Calculated properties

When the point defect Ru$_{\mathrm{Zr}}$ in m-ZrO$_2$ (charge 0, spin 1, about C1 symmetry, nucleus: Zr with 7 O at 2.05 to 2.26 Å, 3.17 Å from the atom with the most spin) is calculated with r2SCAN on HSE06 geometries (remark: hardly checked against measurements for such a metal; the isotropic part lacks core polarization; in a test radical the isotropic part was over 25% off the all-electron value), the Zr-91 spin-dipolar hyperfine constant A$_{dip}$ (A∥ = A$_{iso}$ + 2A_dip) is -1.02 MHz.
We ran PBEsol on HSE06 geometries on the (N$_{\mathrm{O}}$–Sc$_{\mathrm{Hf}}$) defect complex in ordered Hf$_{0.5}$Zr$_{0.5}$O$_2$ [Pc, No. 7] (polar orthorhombic phase, Hf and Zr in alternate (001) planes, charge +3, spin 1/2, on the O site with 2 Hf and 1 Zr at a mean 2.11 Å, about C1 symmetry, nucleus: Zr with 7 O at 2.09 to 2.31 Å, 3.06 Å from the atom with the most spin) (remark: the isotropic part lacks core polarization) and found that its Zr-91 spin-dipolar hyperfine constant A$_{dip}$ (A∥ = A$_{iso}$ + 2A_dip) is -4.02 MHz.